DFT results

rVV10 predicts that monoclinic tetrathiafulvalene (C6H4S4) (remark: without LO-TO splitting) has a top optical phonon of 3140 cm⁻¹.